First-principles data

Formula; Space group; System; Method; Remark; Result
stannite Ag2ZnSnS4; -; Se replacing Ag, substitution level 1/10; PBEsol; doubtful; "total spin moment per cell 0.250 μB; maximum site-projected spin moment 0.038 μB"
Rb2KCu3As2; R-3m, rhombohedral; neutral Rb self-interstitial, 32-atom supercell, elemental reference states; PBEsol; -; ΔEf 2.09 eV
Ti2NbIn(001); Cmcm, orthorhombic; t_film = 7.1 Å; HSE06; -; electronic density of states near the Fermi level (within about 0.2 eV) 0.922 states/eV per atom
La5Ga2; Ibam, orthorhombic; -; PBEsol; -; volume per atom 28.6 Å^3/atom
Nb2FeGa3; P63/mmc, hexagonal; -; LDA; -; net magnetization 0.06 μB per atom
Nb3S4; P63/m, hexagonal; -; HSE12s; -; electronic density of states near the Fermi level (within about 0.4 eV) 0.313 states/eV per atom
CoRuPt2Ni6Al6; Imm2, orthorhombic; -; HSE06; -; theoretical bandgap energy 0.00 eV
CaTi2Ir2; I4/mmm; (100) surface, 6.3 Å film; MACE-MPA-0 (machine-learned potential); -; surface energy γ 1.46 J m⁻²
MoTe2; -; Cr replacing Mo in a sheet, substitution level 1/12; rev-vdW-DF2; -; "theoretical width of the largest electronic gap close to EF 0.825 eV; theoretical HOMO-LUMO energy gap ΔEHL 0.825 eV"
TaRhCoZn(110); F-43m, cubic; t_film = 8.5 Å; HSE06; doubtful; vacuum work function 4.48 eV
Mg5S3TeSe; Imm2; -; PBEsol; -; ΔHf -1.27 eV/atom
La3Cr2N6(101); I4/mmm, tetragonal; t_film = 3.7 Å; PBEsol+DMFT; -; "maximum dynamically screened moment of a d shell in the paramagnetic state 1.340 μB; maximum equal-time d-shell moment 2.110 μB"
In7NiSe8; P3m1, trigonal; pair in the close arrangement; HSE06; -; "theoretical HOMO-LUMO energy gap ΔEHL 0.801 eV; total spin moment per cell 4 μB; maximum site-projected spin moment 1.554 μB"
CoGa4Al; I4/mcm; neutral Al-on-Ga antisite, 24-atom cell, from the pure elements; LDA; doubtful: it includes the strain energy of another functional's geometry; ΔEf -0.10 eV
Ni6SnSe2(100); I4mm, tetragonal; t_film = 3.6 Å; r²SCAN; -; surface energy γ 1.28 J m⁻²
Ca3Mg3In2Ga(10-10); P-62m, hexagonal; t_film = 6.9 Å; r²SCAN; -; surface energy γ 0.89 J m⁻²